DFT results

Within DFT (r2SCAN), a Cr-on-Si substitution (CrSi) (site 1 of 2) in keatite (SiO2) (#96) (substitution level 1/12) is found to have a net magnetic moment of the simulation cell (spin only) of 2 Bohr magnetons and a largest atomic spin magnetic moment of 1.583 Bohr magnetons.